Calculated properties

Compound & Case & Theory & Remark & Forward barrier Ea,fwd, referenced to the adsorbed reactant [eV] \\
\hline
the reaction Ti(NH3)F* → TiF* + NH3* on N/Ti-terminated TiN(100) & - & rev-vdW-DF2 & this method missed its lab check & 0.58 \\
BH2N(C(CH3)(NCH3))(CH3)* → Me-amd* + BH2* on the Ir(111) surface & Me-amd: N,N'-dimethylacetamidinate & rev-vdW-DF2 & this method missed its lab check; a bond is so stretched that an adsorbate may be little more than its pieces; only an estimate, as no saddle converged; further bonds break past the saddle & 0.78 \\